DFT results

crystal; system; method; remark; result
step H2* + O* → OH* + H* on the (10-11) facet of Ru; -; optB88-vdW//rev-vdW-DF2; not checked against measurements; reaction energy with each species adsorbed separately -0.19 eV
bare Mo(110) facet; "reaction Cl* + SiMe3* → SiMe3Cl (ligand's removal by a reducing agent's fragment; following SiMe3Cl → SiMe3* + Cl*; the grafted Si is bonded to three Mo of the surface), in-plane supercell area 1.12 nm²"; rev-vdW-DF2//r2SCAN+rVV10; not checked against measurements; "reaction energy with products at infinite separation 2.35 eV; energy of reaction to the adsorbed products (desorption not included) 1.69 eV; desorption energy of the gaseous product 0.66 eV"